monoclinic HfO$_{2}$, aluminum-fluorine pair (Al$_\text{Hf}$–F$_\text{O}$), charge +1, spin 1/2, on the O site with 3 Hf at a mean 2.08 Å, about C1 symmetry, nucleus: O with 1 Al at 1.94 Å and 3 Hf at 2.23 to 2.67 Å, 2.4 Å from the atom with the most spin
functional: hybrid DFT (HSE06)
remark: a lower, rearranged state exists
principal ¹⁷O hyperfine value (smallest in size): -2.54 MHz
principal ¹⁷O hyperfine value (middle in size): -2.63 MHz
principal ¹⁷O hyperfine value (largest in size): -89.2 MHz
core-polarization part of the isotropic ¹⁷O hyperfine coupling: 24.6 MHz

beta-Ga$_{2}$O$_{3}$ in #12, phosphorus at the oxygen position (P$_\text{O}$), charge +2, spin 1/2, on the O site with 3 Ga at a mean 1.91 Å, about C1 symmetry, nucleus: O with 1 P at 1.64 Å and 2 Ga at 1.95 to 2.23 Å, 1.64 Å from the atom with the most spin
functional: hybrid DFT (HSE06)
remark: this charge is never the stable one
principal ¹⁷O hyperfine value (smallest in size): 4.40 MHz
principal ¹⁷O hyperfine value (middle in size): 4.88 MHz
principal ¹⁷O hyperfine value (largest in size): -43.8 MHz
core-polarization part of the isotropic ¹⁷O hyperfine coupling: 13.3 MHz

O$_{4}$SiZr in #141, nitrogen at the oxygen position (N$_\text{O}$), charge 0, spin 1/2, about Cs symmetry, nucleus: O with 1 Si at 1.63 Å and 2 Zr at 2.13 to 2.27 Å, 3.07 Å from the atom with the most spin, mean of 2 alike
functional: hybrid DFT (HSE06)
principal ¹⁷O hyperfine value (smallest in size): -0.09 MHz
principal ¹⁷O hyperfine value (middle in size): -0.26 MHz
principal ¹⁷O hyperfine value (largest in size): -4.74 MHz
core-polarization part of the isotropic ¹⁷O hyperfine coupling: 1.08 MHz

GaInO$_{4}$Zn in #10, lithium-vacancy pair (Li$_\text{Zn}$–Vac$_\text{O}$), Ga and Zn ordered in rows, charge 0, spin 1/2, on the O site with 3 In and 1 Zn at a mean 2.12 Å, about Cs symmetry, nucleus: O with 1 Zn at 2.03 Å and 3 In at 2.13 to 2.19 Å, 3.94 Å from the atom with the most spin
functional: hybrid DFT (HSE06)
remark: this charge is never the stable one
principal ¹⁷O hyperfine value (smallest in size): -68.6 MHz
principal ¹⁷O hyperfine value (middle in size): -70.0 MHz
principal ¹⁷O hyperfine value (largest in size): -103 MHz
core-polarization part of the isotropic ¹⁷O hyperfine coupling: 7.52 MHz

sinoite (N$_{2}$OSi$_{2}$), oxygen-hydrogen pair (O$_\text{N}$–H$_\text{i}$), charge +1, spin 1/2, about C1 symmetry, nucleus: O with 3 Si at 1.77 to 1.80 Å, part of the defect, 2.9 Å from the atom with the most spin
functional: hybrid DFT (HSE06)
remark: this charge is never the stable one
principal ¹⁷O hyperfine value (smallest in size): 0.67 MHz
principal ¹⁷O hyperfine value (middle in size): 0.70 MHz
principal ¹⁷O hyperfine value (largest in size): -1.54 MHz
core-polarization part of the isotropic ¹⁷O hyperfine coupling: 0.30 MHz

anatase TiO2 in I41/amd, Fe on Ti's site, charge -1, spin 5/2, about D2d symmetry, nucleus: O with 2 Ti at 1.88 to 1.95 Å and 1 Fe at 1.98 Å, 1.98 Å from the atom with the most spin, mean of 4 alike
functional: hybrid DFT (HSE06)
principal ¹⁷O hyperfine value (smallest in size): -11.4 MHz
principal ¹⁷O hyperfine value (middle in size): -12.3 MHz
principal ¹⁷O hyperfine value (largest in size): -17.9 MHz
core-polarization part of the isotropic ¹⁷O hyperfine coupling: 2.29 MHz

wurtzite ZnO in P63mc, Cr on Zn's site, charge +2, spin 1, about C3v symmetry, nucleus: O with 4 Zn at 1.94 to 1.99 Å, 3.77 Å from the atom with the most spin, mean of 3 alike
functional: hybrid DFT (HSE06)
principal ¹⁷O hyperfine value (smallest in size): -0.09 MHz
principal ¹⁷O hyperfine value (middle in size): -0.14 MHz
principal ¹⁷O hyperfine value (largest in size): -0.67 MHz
core-polarization part of the isotropic ¹⁷O hyperfine coupling: 0.01 MHz

monoclinic O$_{2}$Zr, silicon at the zirconium position (Si$_\text{Zr}$), charge -1, spin 1/2, about C1 symmetry, nucleus: O with 3 Zr at 2.06 to 2.17 Å, 2.82 Å from the atom with the most spin
functional: hybrid DFT (HSE06)
principal ¹⁷O hyperfine value (smallest in size): -23.2 MHz
principal ¹⁷O hyperfine value (middle in size): -23.4 MHz
principal ¹⁷O hyperfine value (largest in size): -30.4 MHz
core-polarization part of the isotropic ¹⁷O hyperfine coupling: 1.24 MHz